First-principles data

- amorphous In-Ga oxide (In:Ga = 3:1), In atom (bonded to 5 O at 2.05 to 2.22 Å), defect-free, quenched sample 8: LAK on r2SCAN geometries (remark: such values missed their lab check, which had only other elements; a learned potential made the glass) ¹¹⁵In nuclear quadrupole coupling constant (C_Q) -198 MHz
- amorphous In-Ga-Zn-O (In:Ga:Zn = 2:1:3), Zn atom (bonded to 5 O at 1.93 to 2.31 Å), quenched, defect-free, sample ID 3: LAK on r2SCAN geometries (remark: such values missed their lab check; a learned potential made the glass; the sign means little, as η is near 1) electric quadrupole interaction constant C_Q(⁶⁷Zn) 24.5 MHz